DFT results

With transition-state theory on optB88-vdW//r²SCAN+rVV10, we obtain for the reaction FC6H4NH2 → C6H5FN* + H* (by C-H scission) on clean Mo(110) (at a gas pressure of 10 Pa, in a 1.12 nm² simulation cell) (remark: r2SCAN+rVV10 missed its lab check on sticking probabilities; assumes that the H is carried off; with estimated vibrations) a log10 of the net rate per site in s⁻¹, ignoring competing reactions (150 °C) of 4.0, a log10 of the net rate per site in s⁻¹, ignoring competing reactions (250 °C) of 4.3, a log10 of the net rate per site in s⁻¹, ignoring competing reactions (350 °C) of 4.3 and a log10 of the net rate per site in s⁻¹, ignoring competing reactions (450 °C) of 4.3.

Calculations on the reaction [C2H3O2]* + Hf(MeCp)2Me(OMe) → Me* + [C2H3O2]Hf(MeCp)2(OMe) (Hf(MeCp)2Me(OMe) = methoxo(methyl)bis(methylcyclopentadienyl)hafnium) at a full inhibitor layer of acetic acid (bound by AcOH + OH* → C2H3O2* + H2O; 3.4 per nm²) on amorphous SiO2 with 4.1×10¹⁴ OH/cm² (at a gas pressure of 10 Pa, in a 1.45 nm² simulation cell) with transition-state theory on r²SCAN+rVV10 (remark: not checked against measurements; an unconfirmed saddle; one patch of a glass that a learned potential made; the separated products may be too high; the slab has a lower form; with estimated vibrations) yield a log10 of the net rate per site in s⁻¹, ignoring competing reactions (150 °C) of -15.8, a log10 of the net rate per site in s⁻¹, ignoring competing reactions (250 °C) of -13.4 and a log10 of the net rate per site in s⁻¹, ignoring competing reactions (350 °C) of -11.7.

With transition-state theory on rev-vdW-DF2//r²SCAN+rVV10, we obtain for the reaction C4H7O2* + H2 → nPrCOOH + H* at a full inhibitor layer of butanoic acid (bound by nPrCOOH + NH2* → C4H7O2* + NH3; 4.3 per nm²) on NH2/NH-terminated amorphous Si3N4 (4.3 NH2/nm², 4.3 NH/nm²) (at a gas pressure of 10 Pa, in a 1.16 nm² simulation cell) (remark: r2SCAN+rVV10 missed its lab check on layers' densities and losses; its edge-sharing tetrahedra may be unusually reactive; one patch of a glass that a learned potential made; the loss may only thin the layer; the slab has a lower form) a log10 of the net rate per site in s⁻¹, ignoring competing reactions (150 °C) of -19.0, a log10 of the net rate per site in s⁻¹, ignoring competing reactions (250 °C) of -14.9, a log10 of the net rate per site in s⁻¹, ignoring competing reactions (350 °C) of -12.2 and a log10 of the net rate per site in s⁻¹, ignoring competing reactions (450 °C) of -10.2.

With transition-state theory on optB88-vdW//r²SCAN+rVV10, we obtain for the reaction [O]* + MoCl5 → Cl* + [O]MoCl4 at a full inhibitor layer of butanoic acid (bound by nPrCOOH → C4H7O* + O* + ½ H2; 4.0 per nm²) on clean W(110) (at a gas pressure of 10 Pa, in a 1.48 nm² simulation cell) (remark: not checked against measurements; an unconfirmed saddle; with estimated vibrations) a log10 of the net rate per site in s⁻¹, ignoring competing reactions (250 °C) of -2.7, a log10 of the net rate per site in s⁻¹, ignoring competing reactions (400 °C) of -1.3 and a log10 of the net rate per site in s⁻¹, ignoring competing reactions (550 °C) of -0.4.

With transition-state theory on rev-vdW-DF2//r²SCAN+rVV10, we obtain for the reaction MoF6 → MoF6* (between the inhibitors) at a full inhibitor layer of butanal (bound by butanal → C4H7O* + ½ H2; 5.6 per nm²), less one molecule per cell, on clean TiN(100) (at a gas pressure of 10 Pa, in a 1.78 nm² simulation cell) (remark: not checked against measurements; a lower path may exist; from a constrained structure, not a true saddle; the top may be a constrained point on the way into the layer; with estimated vibrations) a log10 of the net rate per site in s⁻¹, ignoring competing reactions (250 °C) of -3.9, a log10 of the net rate per site in s⁻¹, ignoring competing reactions (400 °C) of -0.9 and a log10 of the net rate per site in s⁻¹, ignoring competing reactions (550 °C) of -0.7.

Calculations on the reaction O-[C4H12NSi]* + WCl5 → O-WCl4* + [C4H12NSi]Cl at a full inhibitor layer of bis(dimethylamino)dimethylsilane (bound by SiMe2(NMe2)2 + H* → SiC4H12N* + C2H7N; 1.8 per nm²), less one molecule per cell, on amorphous Al2O3 with 7.2×10¹⁴ OH/cm² (at a gas pressure of 10 Pa, in a 1.11 nm² simulation cell) with transition-state theory on rev-vdW-DF2//r²SCAN+rVV10 (remark: not checked against measurements; an unconfirmed saddle; one patch of a glass that a learned potential made; other bonds change too; the slab has a lower form; with estimated vibrations) yield a log10 of the net rate per site in s⁻¹, ignoring competing reactions (250 °C) of 4.0, a log10 of the net rate per site in s⁻¹, ignoring competing reactions (400 °C) of 3.6 and a log10 of the net rate per site in s⁻¹, ignoring competing reactions (550 °C) of 2.9.

With transition-state theory on ωB97M-V//r²SCAN+rVV10, we obtain for the reaction O-H* + Hf(MeCp)2Me(OMe) → O-Hf(MeCp)2Me* + MeOH (Hf(MeCp)2Me(OMe) = methoxo(methyl)bis(methylcyclopentadienyl)hafnium) on amorphous HfO2 with 6.7 OH per nm² (1.19 nm² cell, gas at 10 Pa) (remark: r2SCAN+rVV10 missed its lab check on sticking probabilities; a lower path may exist; one patch of a glass that a learned potential made) a log10 of the net rate per site in s⁻¹, ignoring competing reactions (150 °C) of -1.2, a log10 of the net rate per site in s⁻¹, ignoring competing reactions (250 °C) of 1.5, a log10 of the net rate per site in s⁻¹, ignoring competing reactions (350 °C) of 1.1 and a log10 of the net rate per site in s⁻¹, ignoring competing reactions (450 °C) of 0.4.

With transition-state theory on rev-vdW-DF2//r²SCAN+rVV10, we obtain for the reaction NMe3 → C3H8N* + H* (by C-H scission; NMe3 = trimethylamine) on clean Ru(0001) (at a gas pressure of 10 Pa, in a 1.01 nm² simulation cell) (remark: this method missed its lab check on sticking probabilities; assumes that the H is carried off) a log10 of the net rate per site in s⁻¹, ignoring competing reactions (150 °C) of 4.5, a log10 of the net rate per site in s⁻¹, ignoring competing reactions (250 °C) of 4.5, a log10 of the net rate per site in s⁻¹, ignoring competing reactions (350 °C) of 4.4 and a log10 of the net rate per site in s⁻¹, ignoring competing reactions (450 °C) of 4.3.

Calculations on the reaction HfCpCl3 → Hf(C5H5)Cl2* + Cl* (HfCpCl3 = trichloro(cyclopentadienyl)hafnium) at a full inhibitor layer of aniline (bound by aniline → C6H6N* + ½ H2; 5.4 per nm²), less one molecule per cell, on clean Cu(111) (at a gas pressure of 10 Pa, in a 1.48 nm² simulation cell) with transition-state theory on optB88-vdW//r²SCAN+rVV10 (remark: not checked against measurements; the product can fall back, so it assumes a further step that takes 1 s; with estimated vibrations) yield a log10 of the net rate per site in s⁻¹, ignoring competing reactions (150 °C) of -18.8, a log10 of the net rate per site in s⁻¹, ignoring competing reactions (250 °C) of -15.5 and a log10 of the net rate per site in s⁻¹, ignoring competing reactions (350 °C) of -14.6.

Calculations on the reaction O-H* + Zr(NMe2)4 → O-Zr(NMe2)3* + HNMe2 (Zr(NMe2)4 = tetrakis(dimethylamido)zirconium) at a full inhibitor layer of acetic acid (bound by AcOH + OH* → C2H3O2* + H2O; 4.5 per nm²), less one molecule per cell, on hydroxylated m-ZrO2(-111) with 4.5 bridging OH/nm² (at a gas pressure of 10 Pa, in a 1.33 nm² simulation cell) with transition-state theory on ωB97M-V//r²SCAN+rVV10 (remark: not checked against measurements; an unconfirmed saddle; with estimated vibrations) yield a log10 of the net rate per site in s⁻¹, ignoring competing reactions (150 °C) of 4.2, a log10 of the net rate per site in s⁻¹, ignoring competing reactions (250 °C) of 4.1 and a log10 of the net rate per site in s⁻¹, ignoring competing reactions (350 °C) of 3.7.

Calculations on the reaction Ru(tmm)(CO)3 → Ru(tmm)(CO)2* + CO (Ru(tmm)(CO)3 = tricarbonyl(trimethylenemethane)ruthenium) at a full inhibitor layer of aniline (bound by aniline + OH* → C6H6N* + H2O; 2.7 per nm²) on amorphous TiO2 with 4.1×10¹⁴ OH/cm² (at a gas pressure of 10 Pa, in a 1.46 nm² simulation cell) with transition-state theory on r²SCAN+rVV10 (remark: not checked against measurements; from a constrained structure, not a true saddle; one patch of a glass that a learned potential made; with estimated vibrations) yield a log10 of the net rate per site in s⁻¹, ignoring competing reactions (150 °C) of -10.7, a log10 of the net rate per site in s⁻¹, ignoring competing reactions (250 °C) of -8.9 and a log10 of the net rate per site in s⁻¹, ignoring competing reactions (350 °C) of -7.6.